We ran r2SCAN + SOC on p-type conduction in Pb4TiO6 [Cc, #9] and found that its Seebeck coefficient at room temperature and a carrier concentration of 1e+18 cm⁻³ is 675 uV/K, its Seebeck coefficient at room temperature and a carrier concentration of 1e+19 cm⁻³ is 477 uV/K, its Seebeck coefficient at room temperature and a carrier concentration of 1e+20 cm⁻³ is 281 uV/K and its Seebeck coefficient at room temperature and a carrier concentration of 1e+21 cm⁻³ is 92 uV/K.